First-principles data

crystal	symmetry	theory	ΔH_f [eV per atom]
MgZr6Rh5	#71	r2SCAN	-0.65
MgMoPd6	P4/mmm	r2SCAN	-0.29
SrScPt	#129	r2SCAN	-0.89
La3TaPd12	P4/mmm	r2SCAN	-0.72
Sr2AgAu6Zn	#12	r2SCAN	-0.47
Cs2Na2ThO4	C2/m	r2SCAN	-2.28
CoSbSe	#31	r2SCAN	-0.30
TaNi2Se3	#11	r²SCAN+rVV10	-0.60
W3Mo3B4	#38	r2SCAN	-0.34
CsLiSO4	P21/c	r2SCAN	-2.06
Ac3Al2VO9	#164	r²SCAN+U	-3.54
V5Cr5Ge6	#8	r2SCAN	-0.21
KC4O2F2	#13	r2SCAN	-1.13
ScRuIrSi	#216	r2SCAN	-0.89
La2MgRu2	#15	r2SCAN	-0.21
Y8P4Se3	#12	r2SCAN	-1.85